First-principles data

Calculations on F at an interstitial site in amorphous In-Ga-Zn oxide (In:Ga:Zn = 10:1:1 at. ratio) (site average) with r2SCAN + transition-state theory (remark: a learned potential made the glass; not checked against measurements; a lower hop is often missed; one hop doesn't show how mobile it is) yield a lg of the lowest-barrier F migration-hop rate in s⁻¹, charge -1, at 100 °C of -2.2, a lg of the lowest-barrier F migration-hop rate in s⁻¹, charge -1, at 250 °C of 2.1 and a lg of the lowest-barrier F migration-hop rate in s⁻¹, charge -1, at 400 °C of 4.5.